DFT results

When t-zirconia (+1.5% shear strain between [001] and [100]) is calculated with rigid-ion Morse (force field) (remark: doubtful: this method may have relaxed the cell to another structure than the given one), the frequency of the lowest Γ-point optical mode (negative values denote imaginary frequencies) is 205.7 cm^-1.
We ran MACE-MPA-0 (machine-learned potential) on intermetallic YGa<sub>2</sub> (No. 191) (-1.5% uniaxial strain along [0001]) and found that its frequency of the lowest Γ-point optical mode (negative values denote imaginary frequencies) is 42.83 cm^-1.
When Cu<sub>2</sub>In<sub>2</sub>Se<sub>3</sub>S (No. 5) is calculated with SevenNet-l3i5+D3(BJ) (machine-learned potential), the frequency of the lowest Γ-point optical mode (negative values denote imaginary frequencies) is 47.92 cm^-1.
We ran PBEsol on ordered ZnSe<sub>0.5</sub>Te<sub>0.5</sub> (No. 160) (-2% uniaxial strain along [0001]) and found that its frequency of the lowest Γ-point optical mode (negative values denote imaginary frequencies) is 42.92 cm^-1.
When ordered Zr<sub>0.75</sub>Hf<sub>0.25</sub>O<sub>2</sub> (No. 215) is calculated with SevenNet-l3i5 (machine-learned potential), the frequency of the lowest Γ-point optical mode (negative values denote imaginary frequencies) is 40.61 cm^-1.
We ran PBEsol on intermetallic NbW (No. 65) (+1.5% uniaxial strain along [010]) and found that its frequency of the lowest Γ-point optical mode (negative values denote imaginary frequencies) is 173.3 cm^-1.
We ran PET-MAD-S 1.6 (machine-learned potential) on intermetallic PtCu<sub>3</sub>Al<sub>4</sub> (No. 123) and found that its frequency of the lowest Γ-point optical mode (negative values denote imaginary frequencies) is 76.60 cm^-1.
When zinc-blende BeS (F-43m) (-3% uniaxial strain along [001]) is calculated with r2SCAN, the frequency of the lowest Γ-point optical mode (negative values denote imaginary frequencies) is 572.0 cm^-1, the ε<sub>∞</sub> (isotropic average) is 4.966, the directionally averaged long-wavelength refractive index is 2.228 and the n<sub>e</sub> − n<sub>o</sub> is -0.025.
When intermetallic ZrCd<sub>3</sub> (No. 139) is calculated with PET-OMAD-S (machine-learned potential), the frequency of the lowest Γ-point optical mode (negative values denote imaginary frequencies) is 70.14 cm^-1.
We ran r2SCAN on Si2GeSn (P3m1) (at 2 GPa) and found that its frequency of the lowest Γ-point optical mode (negative values denote imaginary frequencies) is 55.47 cm^-1.
When a sheet of Ga2TeSe (+3% biaxial strain in its plane) is calculated with r2SCAN, the frequency of the lowest Γ-point optical mode (negative values denote imaginary frequencies) is 51.48 cm^-1.
We ran PBEsol on NaTi<sub>2</sub>CAs (No. 99) (on the lattice of NaTi2CP) and found that its frequency of the lowest Γ-point optical mode (negative values denote imaginary frequencies) is 123.7 cm^-1.
We ran PET-OMAD-S (machine-learned potential) on NaPt<sub>2</sub>S<sub>3</sub> (sodium platinum sulfide) (No. 166) and found that its frequency of the lowest Γ-point optical mode (negative values denote imaginary frequencies) is 64.24 cm^-1.
When HfGeSi<sub>2</sub>O<sub>8</sub> (No. 82) is calculated with SevenNet-0 (machine-learned potential), the frequency of the lowest Γ-point optical mode (negative values denote imaginary frequencies) is -94.13 cm^-1.
When AgCuCl<sub>2</sub> (silver copper chloride) (No. 115) is calculated with PET-MAD-S 1.6+D3(BJ) (machine-learned potential), the frequency of the lowest Γ-point optical mode (negative values denote imaginary frequencies) is -64.58 cm^-1.
When L10 NiFe (No. 123) is calculated with CHGNet 0.3.0 (machine-learned potential), the frequency of the lowest Γ-point optical mode (negative values denote imaginary frequencies) is 129.6 cm^-1.
When intermetallic CoCu<sub>2</sub>Al (No. 160) is calculated with EAM (force field), the frequency of the lowest Γ-point optical mode (negative values denote imaginary frequencies) is 60.39 cm^-1.
We ran PBEsol on In<sub>2</sub>AlN<sub>3</sub> (indium aluminum nitride) (No. 44) (-2.4% uniaxial strain along [001]) and found that its frequency of the lowest Γ-point optical mode (negative values denote imaginary frequencies) is 111.0 cm^-1.
When GaScSi2O7 (C2) is calculated with SevenNet-l3i5 (machine-learned potential), the frequency of the lowest Γ-point optical mode (negative values denote imaginary frequencies) is 141.7 cm^-1.
We ran SevenNet-l3i5 (machine-learned potential) on CaMnF<sub>4</sub> (calcium manganese fluoride) (No. 140) (+2.4% biaxial strain in the (001) plane, other dimensions held) and found that its frequency of the lowest Γ-point optical mode (negative values denote imaginary frequencies) is -83.31 cm^-1.
When 3R graphite (carbon) (-1% biaxial strain in the (0001) plane) is calculated with rev-vdW-DF2, the frequency of the lowest Γ-point optical mode (negative values denote imaginary frequencies) is 850.8 cm^-1.
When Heusler LiAg2In (Fm-3m) is calculated with PBE, the frequency of the lowest Γ-point optical mode (negative values denote imaginary frequencies) is 84.01 cm^-1.
When NaAgNb2O6 (R3) is calculated with SevenNet-0 (machine-learned potential), the frequency of the lowest Γ-point optical mode (negative values denote imaginary frequencies) is 71.32 cm^-1.
We ran PBE+D3 on zinc-blende GaP (F-43m) (-2% uniaxial strain along [110]) and found that its frequency of the lowest Γ-point optical mode (negative values denote imaginary frequencies) is 352.0 cm^-1.
We ran PBEsol on B20 iron monosilicide (+2% biaxial strain in the (111) plane, other dimensions held) and found that its frequency of the lowest Γ-point optical mode (negative values denote imaginary frequencies) is 200.5 cm^-1.
When Al3GaN4 (Pm-3m) (at 8 GPa) is calculated with PBEsol, the frequency of the lowest Γ-point optical mode (negative values denote imaginary frequencies) is 233.6 cm^-1.
We ran MACE-MPA-0 (machine-learned potential) on CuBiO<sub>2</sub> (copper bismuth oxide) (No. 166) and found that its frequency of the lowest Γ-point optical mode (negative values denote imaginary frequencies) is -155.5 cm^-1.
We ran PET-OMAD-S (machine-learned potential) on h-TiAl<sub>2</sub> and found that its frequency of the lowest Γ-point optical mode (negative values denote imaginary frequencies) is 213.3 cm^-1.
We ran EAM (force field) on intermetallic Ag<sub>3</sub>Au<sub>5</sub> (No. 139) and found that its frequency of the lowest Γ-point optical mode (negative values denote imaginary frequencies) is 49.50 cm^-1.
When C16 Zr<sub>2</sub>Fe (+1.5% uniaxial strain along [100], other dimensions held) is calculated with r2SCAN, the frequency of the lowest Γ-point optical mode (negative values denote imaginary frequencies) is 74.03 cm^-1.
We ran MACE-MPA-0+D3(BJ) (machine-learned potential) on BiSb<sub>3</sub>Se<sub>6</sub> (No. 8) and found that its frequency of the lowest Γ-point optical mode (negative values denote imaginary frequencies) is 46.88 cm^-1.
When half-Heusler ScNiBi (-2.4% biaxial strain in the (001) plane, other dimensions held) is calculated with PBE, the frequency of the lowest Γ-point optical mode (negative values denote imaginary frequencies) is 180.8 cm^-1.